DFT results

crystal	space group	method	calculated electronic band gap [eV]
W$_2$MoSi$_6$	C2/m, monoclinic	rev-vdW-DF2	0.00
Al$_2$AsN	Cm, monoclinic	DFT-PBEsol	0.00